DFT results

ωB97M-V//r²SCAN+rVV10 predicts that α-quartz SiO₂(0001) (9.7 geminal silanols per nm²) with adsorbed CH₃F (coverage 0.70 × 10¹⁴ cm⁻², molecular state) (remark: the same calculation in r2SCAN+rVV10 missed its lab check) has an E_slab+ads − E_slab − E_ads,free of -0.30 eV.
ωB97M-V//r²SCAN+rVV10 gives Si(100)-(2×1) with one H on each dimer atom, with adsorbed AlMe3 (coverage 0.85 × 10¹⁴ cm⁻², molecular state) (remark: not checked against measurements; counts from the monomer, though the vapour can be largely dimers) an E_slab+ads − E_slab − E_ads,free of -0.58 eV.
RPA+rSE@PBEsol//r²SCAN+rVV10 predicts that PH3 adsorbed on fluorinated α-Al2O3(0001), with 15.3 bridging F per nm² (coverage 0.73 per nm², intact) (remark: not checked against measurements) has an E_slab+ads − E_slab − E_ads,free of -0.13 eV.
ωB97M-V//r²SCAN+rVV10 predicts that SiMe4 adsorbed on bare monoclinic HfO2(-111) (coverage 0.76 × 10¹⁴ cm⁻², molecular state) (remark: not checked against measurements) has an E_slab+ads − E_slab − E_ads,free of -0.75 eV.
vdW-DF2 gives ZrCp(NMe2)3 adsorbed on bare Ru(0001) (coverage 0.99 × 10¹⁴ cm⁻², molecular state) (remark: the same calculation in r2SCAN+rVV10 missed its lab check) an E_slab+ads − E_slab − E_ads,free of -1.42 eV.